DFT results

Compound & Space group & System & Theory & DOS within ~0.4 eV of E$_F$ [states/eV per atom] \\
\hline
Ga$_2$PtZr$_2$ & P4/mbm & neutral Zr-on-Ga antisite defect (Zr$_{\mathrm{Ga}}$), 30-atom cell & GGA-PBEsol & 0.507 \\